DFT results

## HfZnP2 (space group P3m1)
hybrid DFT (HSE06) results
calculated density: 6.45 g/cc
decomposition energy ΔEd (compound minus competing phases): 132 meV per atom

## KAuH2 (space group #140)
r2SCAN+rVV10 results
cell volume per atom: 16.3 A^3/atom